Computed values

HSE06-D3//r2SCAN+rVV10 predicts that AlMe2(OiPr) adsorbed on bare monoclinic ZrO2(-111) (intact molecule, surface coverage 0.75 nm^-2) (remark: not checked against measurements; counts from the monomer, though the vapour can be largely dimers) has an adsorption energy (negative if bound) of -3.60 eV.

r2SCAN meta-GGA gives an In atom (bonded to 6 O; to 7 O without the defect; 3.97 Å from the defect) at interstitial H (charge -1; as H on metal; nearest metals In at 1.8 Å, In at 2.1 Å, In at 3.1 Å, In at 3.5 Å and In at 3.7 Å) in a-In-Ga-O (cation ratio In:Ga = 3:1) (remark: such values missed their lab check, which had only other elements; a learned potential made the glass; usually not the lowest form at this charge) a quadrupole coupling C_Q of ¹¹⁵In of -97 MHz and a field-gradient asymmetry η of 0.32.

r2SCAN meta-GGA predicts that ZB AlN containing 33.3% magnesium and 16.7% tantalum (cation basis) (fully relaxed, single Al24Mg16Ta8N48 SQS) (remark: not checked against measurements) has a lattice constant a of 4.560 Å.

RPBE + dilute-defect thermodynamics with r2SCAN vibrations gives an Al monovacancy in cubic Rh-Al compound RhAl in Pm-3m (remark: the same calculation in r2SCAN missed its lab check on diffusion in compounds) a log10 of the equilibrium concentration per lattice site at 400 °C (stoichiometric crystal) of -7.1, a log10 of the equilibrium concentration per lattice site at 400 °C (0.2 at.% excess Al) of -11.8 and a log10 of the equilibrium concentration per lattice site at 400 °C (0.2 at.% excess Rh) of -2.4.

r2SCAN meta-GGA predicts that an H atom (neighbours Ga at 1.58 Å (which has 3 O); nearest O at 2.69 and 2.72 Å) at an O vacancy holding one H (charge 0; as H on metal; the missing O was bonded to 3 In and 1 Ga; nearest metals Ga at 2.2 Å, In at 2.4 Å, In at 2.5 Å, In at 2.6 Å and Zn at 3.1 Å) in In-Ga-Zn oxide (amorphous, 1:2:1 metal atomic ratio) (remark: not checked against measurements; a learned potential made the glass; it may ionize in a larger cell; this form is never the stable one in HSE06) has an isotropic ¹H hyperfine coupling of 20.6 MHz, a principal ¹H hyperfine value (smallest in size) of 17.9 MHz, a principal ¹H hyperfine value (middle in size) of 18.5 MHz and a principal ¹H hyperfine value (largest in size) of 25.4 MHz.

B2GP-PLYP-D3(BJ)//ωB97X-D3(BJ) predicts that the gas-phase ion-pair formation e⁻ + Si3H8 → Si2H5⁺ + SiH3⁻ + e⁻ (remark: not checked against measurements) has a thermochemical threshold energy at 0 K of 9.47 eV.

r2SCAN+rVV10 gives a surface O atom (bonded to H and Si, and to Al of the adsorbate; donating an H bond to Cl; 0.2 Å above the adsorbate-free surface's top heavy atom; one of 2 alike) beside reacted Al2Cl6 (split into 2 × AlCl3 (on O)) on hydroxylated α-cristobalite SiO2(101) (single silanols, 4.9 OH/nm²) (adsorbed at a surface density of 0.61 × 10¹⁴ per cm²) (remark: other products may be lower) a bond length O-H of 1.00 Å, a bond length O-Si of 1.68 Å, a bond length O-Al (to the adsorbate) of 1.90 Å and a hydrogen-bond length from H to its acceptor (donated to Cl) of 2.04 Å.

ωB97M-V//ωB97X-D3(BJ) predicts that gaseous S(NMe2) (name: (dimethylamido)sulfur) (remark: not checked against measurements) has an adiabatic ionization energy of 7.71 eV.

ωB97X-D3(BJ) gives the gas-phase insertion NbF5 + SiCl2 → Nb(SiCl2F)F4 a Nb-F distance (broken bond, in the product) of 3.57 Å, a Nb-F Mayer bond order (broken bond, in the product) of 0.00, a Nb-Si distance (new bond in the product) of 2.60 Å, a Nb-Si Mayer bond order (new bond in the product) of 0.93, a Si-F distance (new bond in the product) of 1.59 Å and a Si-F Mayer bond order (new bond in the product) of 1.19.

rev-vdW-DF2 predicts that SiH3N(C(CH3)(NCH3))(CH3) adsorbed on Co/Si-terminated CoSi(100) (remark: some starts fell apart, so it may be short-lived) has a shortest bond from adsorbate N to surface Co of 1.95 Å, a shortest bond from adsorbate N to surface Si of 2.02 Å, a shortest bond from adsorbate Si to surface Co of 2.18 Å, a shortest bond from adsorbate Si to surface Si of 2.74 Å, a shortest bond from adsorbate H to surface Co of 1.52 Å and a longest C-N bond length within the adsorbate of 1.49 Å.

r2SCAN on HSE06 geometries predicts that a C monovacancy in 4H-SiC (4H polytype, charge -1, spin 1/2, on the quasi-cubic site of C, about Cs symmetry, nucleus: Si with 3 C at 1.95 to 2.07 Å and 1 Si at 2.55 Å, 2.77 Å from the atom with the most spin) (remark: rough, as it's sensitive to the k-mesh; the isotropic part lacks core polarization) has an isotropic ²⁹Si hyperfine coupling a of 19.7 MHz and an axial ²⁹Si hyperfine coupling b (A∥ = a + 2b) of -4.31 MHz.

r2SCAN+rVV10//rev-vdW-DF2 predicts that cleavage of oxygen from surface-bound MoOCl4, with MoCl4 and O both staying adsorbed, on tetragonal MoSi2(112) terminated by silicon (remark: the same calculation in rev-vdW-DF2 missed its lab check; the surface itself rearranges; an earlier saddle may be higher; it probably has a faster way to split; only an estimate, as no saddle converged; further bonds break past the saddle) has an activation barrier from the adsorbed reactant of 0.14 eV and an energy of the transition state relative to the gas-phase reactant of -3.13 eV.